## amorphous Si3N4 with 4.3 F and 4.3 NH per nm², reaction N-H* + SiMe3(NMe2) → N-SiMe3* + HNMe2 (SiMe3(NMe2) = (dimethylamino)trimethylsilane), 1.16 nm² cell
rev-vdW-DF2//r2SCAN+rVV10 results
remark: not checked against measurements; its edge-sharing tetrahedra may be unusually reactive; one patch of a glass that a learned potential made; the slab has a lower form
reaction energy (from the separated reactants to the adsorbed products): -0.86 eV
reaction energy (from the separated reactants to the separated products): -0.46 eV
desorption energy of the gaseous product: 0.39 eV

## amorphous MoO₃ with 4.1 × 10¹⁴ OH/cm² (model of Mo native oxide), reaction O-H* + Hf(NEtMe)4 → O-Hf(NEtMe)3* + HNEtMe (Hf(NEtMe)4 = tetrakis(ethylmethylamido)hafnium), 1.46 nm² cell
optB88-vdW//r2SCAN+rVV10 results
remark: not checked against measurements; one patch of a glass that a learned potential made
reaction energy (from the separated reactants to the adsorbed products): -2.93 eV
reaction energy (from the separated reactants to the separated products): -2.14 eV
desorption energy of the gaseous product: 0.78 eV

## the reaction CH3CH2CHC* → CH3CHCHC* + H* on W(110)
RPBE//rev-vdW-DF2 results
remark: not checked against measurements
reaction energy (each species adsorbed separately): -0.33 eV

## OH-terminated amorphous SiO₂ (4.1 OH nm⁻²), reaction OH* + MeSO3H → O3SMe* + H2O (MeSO3H = methanesulfonic acid), 1.45 nm² cell
optB88-vdW//r2SCAN+rVV10 results
remark: not checked against measurements; one patch of a glass that a learned potential made; the slab has a lower form
reaction energy (from the separated reactants to the adsorbed products): -0.83 eV
reaction energy (from the separated reactants to the separated products): -0.44 eV
desorption energy of the gaseous product: 0.39 eV

## CCHCHCHC* → CHCHCHC* + C* on N/Ru(0001) (N precoverage = 3.9 nm⁻²), 1.02 nm² cell
optB88-vdW//rev-vdW-DF2 results
remark: not checked against measurements; the layer rearranges into a higher form than its reference, and a lower one may exist; the search may have missed a lower arrangement of the layer
reaction energy (each species adsorbed separately): 1.20 eV

## elementary step NH₃* → NH₂* + H* on O-covered Mo(110) with 10.7 preadsorbed O atoms per nm², 1.12 nm² cell
optB88-vdW//rev-vdW-DF2 results
remark: not checked against measurements; the layer rearranges into a lower form than its reference; the layer has a lower arrangement that the search missed
reaction energy (each species adsorbed separately): -0.22 eV

## unpassivated RuO₂(110) surface, etch step Cl2(g) → 2 Cl (each on 1 Ru) (Cl2 breaking its Cl-Cl bond), 1.18 nm² cell
r2SCAN+rVV10 results
remark: not checked against measurements; r2SCAN+rVV10's magnetism here may be an artefact
reaction energy (from the separated reactants to the product): -3.17 eV

## C₂H₂* → 2 CH* on B-precovered Ir(111) (23.3 B/nm²), 1.03 nm² cell
r2SCAN+rVV10//rev-vdW-DF2 results
remark: not checked against measurements; the surface itself rearranges; the layer rearranges into a higher form than its reference, and a lower one may exist; the layer rearranges into a lower form than its reference; the search may have missed a lower arrangement of the layer
reaction energy (each species adsorbed separately): -1.04 eV

## the reaction Hdmap* → dmap* + H* on Si-terminated NiSi2(111), Hdmap: 1-dimethylamino-2-propanol, dmap: 1-dimethylamino-2-propoxide
r2SCAN+rVV10//rev-vdW-DF2 results
remark: not checked against measurements
reaction energy (each species adsorbed separately): -1.30 eV

## reaction CH3NCH* → CH3N* + CH* on Mo/Si-terminated tetragonal MoSi2(110)
rev-vdW-DF2 results
remark: not checked against measurements
reaction energy (each species adsorbed separately): -0.93 eV

## hydroxylated monoclinic ZrO2(-111), with 4.5 bridging OH per nm², reaction [C2H5O]* + HfCl4 → Cl* + [C2H5O]HfCl3* at a full inhibitor layer of ethanol (bound by EtOH + OH* → C2H5O* + H2O; 4.5 per nm²), 1.33 nm² cell
ωB97M-V//r2SCAN+rVV10 results
remark: not checked against measurements; other bonds change too; the separated products may be too high
reaction energy (from the separated reactants to the separated products): -0.27 eV

## the reaction CH3C(CH2)NC(CH3)NCCH2* → CH2C(CH2)NC(CH3)NCCH2* + H* on Ni-terminated δ-Ni2Si(100) (axes b < a < c)
r2SCAN+rVV10//rev-vdW-DF2 results
remark: not checked against measurements
reaction energy (each species adsorbed separately): 0.26 eV

## reaction Al(dmap)I* → Al(dmap)* + I* on Al/Ni-terminated NiAl(110), dmap: 1-dimethylamino-2-propoxide
r2SCAN+rVV10//rev-vdW-DF2 results
remark: this method puts whole depositions too far uphill
reaction energy (each species adsorbed separately): 0.18 eV

## reaction Mo(N(CH3)2)(NH)* → Mo(N(CH3)2)N* + H* on Mo/N-terminated β-Mo2N(001)
r2SCAN+rVV10//rev-vdW-DF2 results
remark: this method puts whole depositions too far uphill
reaction energy (each species adsorbed separately): 0.18 eV

## the reaction N2* → 2 N* on Rh(111) precovered with 4.0 NH per nm², 1.01 nm² cell
RPBE//rev-vdW-DF2 results
remark: not checked against measurements
reaction energy (each species adsorbed separately): 0.18 eV

## Si(100)-(2×1) slab fully Br-capped at the dimers, one Br per dimer atom, etch step (*Si)SiBr3 + *Si-Br → *Si-*Si + SiBr4(g), where the two that stay were already bonded before the step (SiBr4 leaving, with a neighbour's Br; once the site has reacted with 2 HBr), 1.18 nm² cell
RPBE//r2SCAN+rVV10 results
remark: not checked against measurements; includes the strain of a crowded layer
reaction energy (to the separated products, at the best site found): -2.06 eV
reaction energy (to the adsorbed products, before desorption): -1.45 eV